Calculated properties

Task: estimate the HISS result for Na2HgBi (Cmcm).
Answer: calculated band-gap energy 0.00 eV

Q: What does r²SCAN give for ilmenite-type zinc metasilicate (-2.25% uniaxial strain along [1-100], other dimensions held)?
A: The calculated band-gap energy is 4.92 eV.

Task: estimate the HSE12 result for Cd3HgS2Te2 (R3m).
Answer: calculated band-gap energy 0.75 eV

Task: estimate the HSE06+D3 result for Li2TeI6 (P-31m).
Answer: calculated band-gap energy 2.54 eV